{"compound": "LiB4F13", "space_group": "P1", "system": "gap: HSE06", "method": "the Bethe-Salpeter equation (on r²SCAN's bands, from HSE06's gap)", "first optically allowed excitonic transition energy (using the HSE06 bandgap) [eV]": 9.62}
{"compound": "ilmenite CdTiO3", "space_group": "R-3", "system": "gap: HSE06", "method": "the Bethe-Salpeter equation (on r²SCAN's bands, from HSE06's gap)", "first optically allowed excitonic transition energy (using the HSE06 bandgap) [eV]": 4.18}
{"compound": "Cs2HgOBr2", "space_group": "C2/m", "system": "gap: HSE06", "method": "the Bethe-Salpeter equation (on r²SCAN's bands, from HSE06's gap)", "first optically allowed excitonic transition energy (using the HSE06 bandgap) [eV]": 3.44}
{"compound": "KSr2I4Br", "space_group": "I4/mcm", "system": "gap: HSE06", "method": "the Bethe-Salpeter equation (on r²SCAN's bands, from HSE06's gap)", "first optically allowed excitonic transition energy (using the HSE06 bandgap) [eV]": 3.95}
{"compound": "Ra3BiO3Br3", "space_group": "Pnma", "system": "gap: HSE06", "method": "the Bethe-Salpeter equation (on r²SCAN's bands, from HSE06's gap)", "first optically allowed excitonic transition energy (using the HSE06 bandgap) [eV]": 3.91}
{"compound": "Li2TaSbO6", "space_group": "R3", "system": "gap: HSE06", "method": "the Bethe-Salpeter equation (on r²SCAN's bands, from HSE06's gap)", "first optically allowed excitonic transition energy (using the HSE06 bandgap) [eV]": 4.83}
{"compound": "AsCl5", "space_group": "Pmmn", "system": "gap: HSE06", "method": "the Bethe-Salpeter equation (on r²SCAN's bands, from HSE06's gap)", "first optically allowed excitonic transition energy (using the HSE06 bandgap) [eV]": 1.80}
{"compound": "LiAlO2", "space_group": "P63mc", "system": "gap: HSE06", "method": "the Bethe-Salpeter equation (on r²SCAN's bands, from HSE06's gap)", "first optically allowed excitonic transition energy (using the HSE06 bandgap) [eV]": 7.66}
{"compound": "YAlO3 perovskite", "system": "gap: HSE06", "method": "the Bethe-Salpeter equation (on r²SCAN's bands, from HSE06's gap)", "first optically allowed excitonic transition energy (using the HSE06 bandgap) [eV]": 6.76}
{"compound": "LiRaSF", "space_group": "P4/nmm", "system": "gap: HSE06", "method": "the Bethe-Salpeter equation (on r²SCAN's bands, from HSE06's gap)", "first optically allowed excitonic transition energy (using the HSE06 bandgap) [eV]": 4.28}
{"compound": "AlPO4", "space_group": "I-4", "system": "gap: HSE06", "method": "the Bethe-Salpeter equation (on r²SCAN's bands, from HSE06's gap)", "first optically allowed excitonic transition energy (using the HSE06 bandgap) [eV]": 7.51}